Computed values

Cu2 Mo1 Nb3 Ni2 in P4mm / PBEsol+DMFT / long-time d-shell moment in the paramagnet (maximum over sites) 0.183 Bohr magnetons / instantaneous d-shell moment (maximum over sites) 1.784 Bohr magnetons / quasiparticle mass enhancement 1.197
ZrNi5As in P4/mmm, neutral As vacancy, 28-atom cell, from the pure elements / HSE06 hybrid DFT (remark: doubtful: it includes the strain energy of another functional's geometry) / ΔEf 2.20 eV
Pb6 S5 Se1 in Pmmm, neutral vacancy on the S sublattice (site 1 of 3), 24 atoms per supercell / r2SCAN meta-GGA / average nearest-neighbor outward relaxation at the defect site -0.068 Å / largest host-atom relaxation distance 0.096 Å
ZnVO3 in Cmcm, N substituting for O (4-fold site), 1 in 18 / HSE06 hybrid DFT / computed energy gap between occupied and unoccupied states 1.810 eV / total magnetization of the cell 5 Bohr magnetons / largest local spin magnetic moment μ_spin 0.795 Bohr magnetons
Be1 Cd1 Se2(100) surface in Pna21, 13.5 Å thick film / DFT (PBEsol) / electron affinity χ 3.91 eV
ordered SrSi0.5Ge0.5H6 in R-3m / DFT (PBEsol) / mean electronic dielectric constant ε∞ 5.479 / direction-averaged n(0) 2.341
Ni1 Pd2 Sc3 in P4/mmm, neutral vacancy on the Ni sublattice, 24 atoms per supercell / r2SCAN meta-GGA / average nearest-neighbor outward relaxation at the defect site -0.012 Å / largest host-atom relaxation distance 0.060 Å
Hg2ZnSe3 in P3m1, (11-20) surface, 10.5 Å film / PBEsol+D3(BJ) / electron affinity χ 4.73 eV
Al1 Fe6 Ge1 in P-6m2, neutral Ge on the Fe site (site 2 of 2), 24 atoms per supercell / HSE06 hybrid DFT / density of states within about 0.4 eV of the Fermi energy 0.317 states/eV per atom / spin polarisation near the Fermi level -26.66 % / total magnetization of the cell 46.9 Bohr magnetons / largest local spin magnetic moment μ_spin 2.972 Bohr magnetons
TaMn2Al in Fm-3m / SevenNet-0 (machine-learned potential) / volume 13.5 Å3/atom
Ag2 Pd3 Y3(10-11) surface in P63/mcm, 6.6 Å thick film / DFT (PBEsol) / density of states within about 0.2 eV of the Fermi energy 0.625 states/eV per atom
AgCu5P in P4/mmm, O substituting for P, 1 in 4 / r2SCAN meta-GGA / substitution energy E_sub 0.31 eV